formula	space group	functional	avg. mh* [m_0]
S4 Sr1 Y2	#62	r²SCAN+rVV10, averaged at 300 K	0.97
In2 Sn1 Te1	#122	r²SCAN, without spin-orbit coupling, averaged at 300 K, over all directions	0.46
Ag2 S1 Si1 Te2	#36	r²SCAN+rVV10, averaged at 300 K	0.73
cobalt arsenide sulfide	#198	r²SCAN, without spin-orbit coupling, averaged at 300 K, over all directions	0.566